Simulation summary

TaNb8 (I4/mmm), (100) surface, 19.6 Å film by LDA => near-Fermi-level density of states (DOS, window half-width ≈ 0.2 eV) 1.291 states/eV per atom
Ir6NiGa5 intermetallic (Immm, no. 71), (001) surface, 12.7-Å-thick slab by HSE06 => near-Fermi-level density of states (DOS, window half-width ≈ 0.2 eV) 0.233 states/eV per atom, degree of spin polarisation around EF 11.85 %, maximum local spin moment 1.285 Bohr magnetons
Rh4Pt intermetallic (I4/m, no. 87), (101) surface, 9.7-Å-thick slab by LDA => near-Fermi-level density of states (DOS, window half-width ≈ 0.2 eV) 1.614 states/eV per atom
Pt3Au intermetallic (Pmmm, no. 47) by r2SCAN+SOC => near-Fermi-level density of states (DOS, window half-width ≈ 0.2 eV) 1.168 states/eV per atom, ⟨vF⟩ 3.109 10⁵ m/s
Nb2IrAl3 (P63/mmc), (10-10) surface, 4.5 Å film by HSE06 (remark: doubtful) => near-Fermi-level density of states (DOS, window half-width ≈ 0.2 eV) 0.793 states/eV per atom
MgHfBi intermetallic (P4/nmm, no. 129), (100) surface, 10.8-Å-thick slab by vdW-DF3-opt1 => near-Fermi-level density of states (DOS, window half-width ≈ 0.2 eV) 0.489 states/eV per atom
LaIrZn intermetallic (Pnma, no. 62), (100) surface, 10.6-Å-thick slab by r2SCAN => near-Fermi-level density of states (DOS, window half-width ≈ 0.2 eV) 0.526 states/eV per atom
Ti4AuIn3 intermetallic (P4/mmm, no. 123), (110) surface, 6.2-Å-thick slab by LDA => near-Fermi-level density of states (DOS, window half-width ≈ 0.2 eV) 1.382 states/eV per atom
NiCu8 intermetallic (I4/mmm, no. 139) by r2SCAN => near-Fermi-level density of states (DOS, window half-width ≈ 0.2 eV) 0.306 states/eV per atom
hafnium tantalum carbide (Hf5TaC6), thin film exposing the (010) face, approx. thickness: 15 Å, orientation: {110} (parent cubic basis), substitution: B for outermost C by HSE06 => near-Fermi-level density of states (DOS, window half-width ≈ 0.2 eV) 0.252 states/eV per atom
V2FeGa (Ama2) by HSE06 => near-Fermi-level density of states (DOS, window half-width ≈ 0.2 eV) 0.436 states/eV per atom
Mg2PdAu8 intermetallic (C2/m, no. 12), (110) surface, 11.6-Å-thick slab by r2SCAN => near-Fermi-level density of states (DOS, window half-width ≈ 0.2 eV) 0.293 states/eV per atom
magnesium zirconium arsenide (MgZr2As2) (P4/mbm, no. 127), (101) surface, 12.8-Å-thick slab by HSE03 => near-Fermi-level density of states (DOS, window half-width ≈ 0.2 eV) 0.379 states/eV per atom
PdAu4Ag3 intermetallic, thin film exposing the (100) face, ~10 Å thick ({110} of the parent tetragonal lattice), outermost Ag replaced by Li by r2SCAN => near-Fermi-level density of states (DOS, window half-width ≈ 0.2 eV) 0.254 states/eV per atom
Ta4W3 (Cm), (010) surface, 8.0 Å film by HSE06 => near-Fermi-level density of states (DOS, window half-width ≈ 0.2 eV) 0.595 states/eV per atom
CaMgNi2In4 intermetallic (Amm2, no. 38) by PBEsol => near-Fermi-level density of states (DOS, window half-width ≈ 0.2 eV) 0.423 states/eV per atom, G_Hill 31.83 GPa, VRH Young's modulus 83.28 GPa, ν (Hill average) 0.308, polycrystalline longitudinal elastic wave velocity vl 4.130 km/s, transverse sound velocity vt of the polycrystalline aggregate 2.174 km/s
Co3Ni (R-3m) by r2SCAN+rVV10 => near-Fermi-level density of states (DOS, window half-width ≈ 0.2 eV) 0.845 states/eV per atom, ⟨vF⟩ 3.636 10⁵ m/s, degree of spin polarisation around EF -69.53 %, maximum local spin moment 1.933 Bohr magnetons
V2Mo3 (R-3m) by PBEsol => near-Fermi-level density of states (DOS, window half-width ≈ 0.2 eV) 0.613 states/eV per atom
Ag3CuIn3 intermetallic (P63/mmc, no. 194), (10-11) surface, 7.6-Å-thick slab by HSE06 => near-Fermi-level density of states (DOS, window half-width ≈ 0.2 eV) 0.390 states/eV per atom
Rh4NiZn intermetallic, thin film exposing the (100) face, film thickness ~13 Å, plane indexed on the ordered lattice, Pt replacing the outermost Ni atoms by PBEsol => near-Fermi-level density of states (DOS, window half-width ≈ 0.2 eV) 1.521 states/eV per atom
RhYPO (P4/nmm, no. 129), (100) surface, 3.9-Å-thick slab by r2SCAN (remark: doubtful) => near-Fermi-level density of states (DOS, window half-width ≈ 0.2 eV) 0.837 states/eV per atom
hafnium titanium telluride (Hf3TiTe8) (R-3m, no. 166), atomically thin sheet, 1-layer slab by HSE06+D3(BJ) (remark: doubtful) => near-Fermi-level density of states (DOS, window half-width ≈ 0.2 eV) 0.145 states/eV per atom
ScRhAu2 (I-4m2), (100) surface, 8.1 Å film by PBEsol => near-Fermi-level density of states (DOS, window half-width ≈ 0.2 eV) 0.465 states/eV per atom
hafnium zirconium niobium sulfide (HfZrNbS6) (P312, no. 149), atomically thin sheet, 1-layer slab by optB86b-vdW => near-Fermi-level density of states (DOS, window half-width ≈ 0.2 eV) 0.521 states/eV per atom